First-principles data

Task: estimate the rev-vdW-DF2 result for the band of the Si-O stretch of OH bonded to Si (the higher in wavenumber of 2 such; one mode per cell) at the reacting site before the step O-H* + O-HfI3* → (O)2HfI2* + HI (earlier: HfI4 binds at O-H and loses I as HI) on amorphous SiO2 with 4.1 OH per nm² (1.5 nm² cell) (remark: one small patch, and a learned potential made the glass).
Answer: mean length of the stretching bonds 1.604 Å

Task: estimate the ωB97X-D3(BJ) result for the IrCl3···CH3CH(CH3)OH reactant complex on the gas-phase protonolysis pathway to Ir(CH3CH(CH3)O)Cl2 + HCl (triplet).
Answer: Ir-Cl distance (bond that the reaction breaks) 2.26 Å, Ir-Cl Mayer bond order (bond that the reaction breaks) 0.91, H-O distance (bond that the reaction breaks) 0.97 Å, H-O Mayer bond order (bond that the reaction breaks) 0.92, Ir-O distance (bond that the reaction forms) 2.07 Å and Ir-O Mayer bond order (bond that the reaction forms) 0.43

Q: What does PBE0-D3(BJ)/SMD//B3LYP-D4 give for Si-C bond breaking by the HF/H3O⁺ pair in the water-solvated Si(OSiH3)(OH)2-CH3 cluster model of a low-dielectric-constant organosilicate (3 further explicit waters, etchant at 1 mol/L, its parts already together, associative path) (remark: this method missed its lab check; the change with temperature is unreliable)?
A: The log10 of the Eyring rate per bond in s⁻¹ (80 °C, 1 mol/L of preassociated etchant) is -12.2.

Q: What does rev-vdW-DF2 give for solid Fe(C14H14O2) (C14H14O2 has SMILES c1cc2[c-](c1)COCc1ccc[c-]1COC2) (molecular crystal, space group P21/c, 8 formula units per primitive cell) (remark: this method missed its lab check on differences between like compounds; this functional's sublimation energies depend on the pseudopotentials)?
A: The static sublimation energy (no vibrations) is 110.7 kJ/mol, the sublimation enthalpy at 298 K (estimated as the static energy minus 2RT) is 105.8 kJ/mol, the energy to separate the crystal into unrelaxed molecules is 112.6 kJ/mol and the energy change of a free molecule on relaxing from its shape in the crystal is -1.9 kJ/mol.

Q: What does r2SCAN on r2SCAN+rVV10 geometries give for a Cl atom (in Cl3Mo; bonded to Mo) of reacted MoCl5 (split into Cl3Mo (on Si) and 2 × Cl (on Si)) on unpassivated silicon (100) in the p(2×2) tilted-dimer structure (coverage 0.85 per nm²) (remark: other products may be lower)?
A: The Bader charge of Cl (ground state) is -0.50 e, the Bader charge of Cl (with the core hole, counting its charge) is 0.08 e and the adsorbate's gain of Bader electrons with the core hole (which overstates the charge transfer) is 0.56.

Task: estimate the r2SCAN-D4//ωB97X-D3(BJ) result for the gas-phase dissociative electron attachment e⁻ + MnCp(CO)2(NCMe) → MnCp(CO)2⁻ + MeCN (NCMe: acetonitrile) (remark: not checked against measurements; the double hybrid and the other functionals disagree).
Answer: thermochemical threshold energy at 0 K -0.21 eV

Q: What does r2SCAN on HSE06 geometries give for the Ga–Cl complex (Ga_Si–Cl_C) in 4H-carborundum (P63mc) (4H polytype, charge -1, spin 1/2, on the hexagonal site of C and the hexagonal site of Si, about C1 symmetry, nucleus: C with 4 Si at 1.84 to 1.89 Å, 1.84 Å from the atom with the most spin) (remark: in a test radical the isotropic part was over 25% off the all-electron value)?
A: The isotropic ¹³C hyperfine coupling a is 26.4 MHz and the axial ¹³C hyperfine coupling b (A∥ = a + 2b) is 3.02 MHz.

Q: What does rev-vdW-DF2 + harmonic transition-state theory give for inward diffusion of N at the Mo(111) surface (the most weakly bound atom of an adsorbed layer of 5.8 N atoms/nm² (3 per cell), with the others left on the surface, from its most stable site up to 2.15 Å deep to that 2.15 to 4.3 Å deep) (remark: not checked against measurements)?
A: The log10 of the rate constant in s⁻¹ (200 °C) is -3.5, the log10 of the rate constant in s⁻¹ (300 °C) is -0.6 and the log10 of the rate constant in s⁻¹ (400 °C) is 1.4.